Computed values

[DD-RSH-CAM with spin-orbit coupling] P3SbSn2Zn2 (C2): calculated band gap = 0.98 eV
[HSE06] B2O4Sr (Pbcn): calculated least direct gap = 7.04 eV
[r2SCANh] rhombohedral perovskite AlBiO3: calculated band gap = 4.21 eV
[r2SCAN+U+rVV10] Ge2I24Mn13 (P-3): volume = 33.1 Å³ per atom
[r2SCAN] Nd2Pt2Th (C2/m): formation energy = -1.03 eV per atom
[HSE06] K2O2Sr (Pbcn): volume = 22.0 Å³ per atom
[r2SCAN] Co3Mo2Si Laves phase (remark: the magnetic order is undecided): largest atomic moment = 0.71 μB, magnetisation = 0.11 T, size of the spin polarisation at Fermi level = 19 %, lead of parallel spins over the best other order = -1 meV per magnetic atom
[HSE06] ordered MgTe0.5Se0.5 (I-42d): calculated band gap = 3.22 eV
[RPBE] In3O2Y7(0 1 0) surface (Cmmm): adsorption energy of whole N2 in RPBE = -0.45 eV
[r2SCAN] delta-O3SiSr: calculated band gap = 5.15 eV
[r2SCAN] PdSiZr (Pnma): volume = 16.4 Å³ per atom
[r2SCAN+rVV10, against HSE06's band edges] ordered SiTe1.25Se0.75 (P21/c), Sb-for-Te substitution (Sb_Te): defect's deepest level, from the nearer band edge = 1.02 eV, defect's donor level, below the conduction-band bottom = 1.77 eV, defect's acceptor level, above the valence-band top = 1.17 eV, defect's classical barrier to capture = 1.37 eV, peak energy of the acceptor's emission = 0.99 eV
[r2SCAN+rVV10] In8Mg (Immm): formation energy = -0.02 eV per atom
[r2SCANh] Al3Cu4GeMg8Se16 (Cm): magnetic moment = 0.00 μB per atom
[r2SCAN] Ca5F6MgO6W(1 1 1) surface (P1): surface energy = 0.60 J/m²
[HSE06+D3] O3-CoO2: calculated band gap = 2.18 eV
[r2SCAN] CuLu3Se7Si (P63): calculated band gap = 1.96 eV
[HSE06] AlF3 (P1): calculated band gap = 9.28 eV; vs measured: AlF3 (R-3c): band gap 11.0 eV (approximate value)
[r2SCAN+rVV10] BiScSe3 (Pnma): volume = 26.5 Å³ per atom
[r2SCAN] LaLi3N2 (Ia-3): magnetic moment = 0.00 μB per atom
[r2SCAN+rVV10] Na6SeS5 (P321): magnetic moment = 0.00 μB per atom
[r2SCAN+U] Bi2Mg7NiO11 (Aem2): formation energy = -2.44 eV per atom
[r2SCAN+rVV10] AlNaP2Sn(0 0 1) surface (Pnma): ionization energy = 2.43 eV
[DD-r2SCANH with spin-orbit coupling] TlGaF6 (R-3): excess of the least direct gap over the band gap by DD-r2SCANH = 0.01 eV